Calculations on AlScGa (space group P6₃/mmc) with DFT-r2SCAN yield an E_f of -0.39 eV atom⁻¹.
Calculations on Cd₃SbBr₃ (space group Pm) with DFT-r2SCAN yield an E_f of -0.76 eV atom⁻¹.
With DFT-r2SCAN, we obtain for Ti₂NbSn (space group Fm3̄m) an E_f of -0.30 eV atom⁻¹.
With mBEEF, we obtain for Ba₂CdO₃ (space group P3̄m1) an E_f of -2.20 eV atom⁻¹.
Calculations on Hf₂ZrSe₂Te₄ (space group P3m1) with r2SCAN+D3(BJ) yield an E_f of -1.18 eV atom⁻¹.
With mBEEF, we obtain for Lu₂SbTe (space group R3m) (remark: doubtful: the cell isn't fully relaxed) an E_f of -1.11 eV atom⁻¹.
Calculations on CdIn2PbO6 (space group R3) with DFT-r2SCAN yield an E_f of -1.47 eV atom⁻¹.
Calculations on Sc3Al2N5 (space group R-3m) with PET-OMAD-S (machine-learned potential) yield an E_f of -1.75 eV atom⁻¹.